Calculated properties

| compound | system | method | remark | result |
|---|---|---|---|---|
| TiN(111) covered by a complete O layer continuing the N sublattice, with H on one third of the O atoms | reaction O-H* + MoO2Cl2 → O-MoO2Cl* + HCl, 0.93 nm² cell | optB88-vdW//r2SCAN+rVV10 | r2SCAN+rVV10 missed its lab check on barriers; the path was followed in a higher electronic state | TS energy relative to separated reactants -0.36 eV |
| amorphous SiO2 surface with an OH density of 4.1 nm⁻² | reaction Ru(dmbd)(CO)3 → Ru(dmbd)(CO)2* + CO (Ru(dmbd)(CO)3 = tricarbonyl(2,3-dimethylbutadiene)ruthenium) at a full inhibitor layer of butylphosphonic acid (bound by BuPO3H2 + OH* → PC4H10O3* + H2O; 3.4 per nm²), less one molecule per cell,, 1.45 nm² cell | HSE06-D3(BJ)//r2SCAN+rVV10 | not checked against measurements; from a constrained structure, not a true saddle; one patch of a glass that a learned potential made; the constraint may raise the top; the slab has a lower form; the true top may be higher | TS energy relative to separated reactants 2.09 eV; energy barrier with respect to the adsorbed state 2.94 eV |